hydroxylated m-ZrO2(-111) slab with 4.5 bridge-bonded OH per nm² of surface, O atom (in C6H17N2OZr; bonded to H and Zr, and to Zr of the surface) of the adsorbed product of the step O-Zr(NEtMe)3* + H2O → O-Zr(NEtMe)2(OH)* + HNEtMe (earlier: Zr(NEtMe)4 binds at O-H and loses NEtMe as HNEtMe), coverage 0.75 per nm²
functional: HSE06 ΔSCF on r2SCAN+rVV10 geometries
remark: its lab check passed, but had no case like this; the product may have lower forms
oxygen 1s ionisation energy referred to the adsorbate-free surface's vacuum level after calibration against a single measured line: 536.54 eV
O 1s BE shift from the substrate signal: 1.91 eV